Q: What does r2SCAN give for the orthorhombic perovskite calcium ruthenium trioxide (001) surface (10.6 Å film)?
A: The workfunction is 4.23 eV.